formula, space group, system, method, remark, result
La₂S₂HF, Ama2, -, DFT-PBEsol, -, mean high-frequency relative permittivity 6.683; mean long-wavelength refractive index 2.585
Re₃S₃SeTe₂, Cm, -, rev-vdW-DF2, -, average DOS within approximately ±0.2 eV of the Fermi level 0.273 states/eV per atom; spin polarization near the Fermi level 12.78 %; largest on-site spin moment 0.450 μB
Au₃CuMn₂, Cmmm, -, MACE-MPA-0 (machine-learned potential), doubtful: it relaxed to a cell whose proportions differ from the given one's by over 8%, volume per atom 16.2 Å3/atom
Hf2S, P63/mmc, -, HSE12s+SOC, doubtful, average DOS within approximately ±0.2 eV of the Fermi level 0.370 states/eV per atom
MnK₂Cl₄Br₂, I4/mmm, [001] axis strained uniaxially by +1.2%, DFT-PBEsol, -, net magnetization 0.33 μB/atom
Co₂Mn₁₃, C2/m, -, CHGNet 0.3.0 (machine-learned potential), -, volume per atom 10.7 Å3/atom
TiFe6Ge4Si2, P6/mmm, -1.5% uniaxial strain along [1-100], PBEsol+DMFT, -, largest local d moment surviving at long times in the paramagnet 0.970 μB; largest instantaneous d-shell moment m_inst 1.887 μB; quasiparticle mass enhancement 2.199
AlCo₅, P4/mmm, keeping the Pt₅Al lattice, HISS, -, average DOS within approximately ±0.2 eV of the Fermi level 0.147 states/eV per atom; spin polarization near the Fermi level 81.23 %; largest on-site spin moment 2.406 μB
PbHgSe2, Pmc21, -, hybrid DFT (HSE06), -, strong optical absorption onset E_onset at 10 μm⁻¹ 2.474 eV; R at 589 nm 27.53 %; refractive index at 589 nm 3.184; optical extinction coefficient at a wavelength of 589 nm 0.262; refractive index at 193 nm 1.609; optical extinction coefficient at a wavelength of 193 nm 1.565
Ag₂Ti₃, I4/mmm, -, DFT-PBEsol, -, average DOS within approximately ±0.2 eV of the Fermi level 1.058 states/eV per atom; Voigt–Reuss–Hill shear modulus 44.43 GPa; polycrystalline Young's modulus (Hill) 119.4 GPa; c11 155.5 GPa; c12 109.9 GPa; c13 117.1 GPa
Al₂InScN₄, P3m1, [0001] axis strained uniaxially by -1%, GW (G₀W₀@PBEsol), -, theoretical bandgap 2.87 eV
Mn4CdGaC2, P-6m2, -, SCAN, -, average DOS within approximately ±0.2 eV of the Fermi level 0.343 states/eV per atom; spin polarization near the Fermi level -34.38 %; largest on-site spin moment 2.813 μB
AlSnIr₂Fe₂Ti₂, P-4m2, [110] axis strained uniaxially by -1%, DFT-PBEsol, -, average DOS within approximately ±0.2 eV of the Fermi level 0.354 states/eV per atom; spin polarization near the Fermi level 73.05 %; largest on-site spin moment 0.590 μB; total energy per atom referenced to zero strain 0.693 meV atom⁻¹; longitudinal stress in uniaxial tension (+) or compression (−) -1.988 GPa
Al₃Rh₂Ni, P-3m1, -, SCAN, -, average DOS within approximately ±0.2 eV of the Fermi level 0.600 states/eV per atom
C₄H₈N₃O₄As, P1, at 1 GPa, rVV10, doubtful, electron band mass 4.28 m0
RuCo₃Ir, R3m, -, DFT-PBEsol, -, enthalpy of formation 0.13 eV atom⁻¹